First-principles data

formula; symmetry; case; theory; adsorption energy of whole N2 in RPBE [eV]
CaFePH; P4/nmm; (102) surface; RPBE; -0.38
ThSi2-type YSi2; I41/amd; (105) surface; RPBE; -0.17
Th4AlGe; I422; (110) surface; RPBE; -2.60
ordered W0.5Mo0.5; Cmmm; (010) surface; RPBE; -0.88
Ca2Rh3Si; R-3m; (10-11) surface; RPBE; -0.89
Sc3SbTe2; R-3m; (01-12) surface; RPBE; -0.51
Ti3Co4Zn; R-3m; (11-20) surface; RPBE; -0.96
TiGaSi; Cmcm; (151) surface; RPBE; -0.46